[r2SCAN+rVV10] YZn2AlSe5 (R3m), (0001) surface (remark: may be polar): surface energy γ = 0.42 J/m²
[HSE06] RhPS (#29): calculated E_gap = 2.23 eV
[r2SCAN] Ag4Cu5O10 (P-1): E_f = -0.47 eV atom⁻¹
[r2SCAN] K3OsNb2O9 (#63): energy gain of the lowest magnetic state found (collinear or noncollinear) over the trial's own order = 22.7 meV per magnetic atom, stabilisation energy of non-collinear magnetic order at fixed crystal structure = 22.4 meV per magnetic atom, angle between the nearest non-collinear spins = 120 degrees, energy lowering from the most stable collinear to a non-collinear spin structure = 22.7 meV per magnetic atom, energy lowering from the most stable planar or collinear to a non-coplanar spin structure = 0.0 meV per magnetic atom, stabilisation of the most favourable collinear or non-collinear magnetic structure with respect to FM = 205 meV per magnetic atom
[r2SCAN] Si2OF6 (R-3): D_calc = 2.46 g/cm^3, ΔE vs. competing phases = 7 meV/atom, E_coh = 5.26 eV atom⁻¹
[HSE06] MnVBO4 (#62) (remark: the magnetic order is undecided): net spin moment = 0.00 Bohr magnetons per atom
[r2SCAN+U+rVV10] Ba4ZnScOsMoO12 (#186): G = 61 GPa, Young's modulus of elasticity = 160 GPa
[r2SCAN+rVV10] NiScGa2S5 (#156): net spin moment = 0.00 Bohr magnetons per atom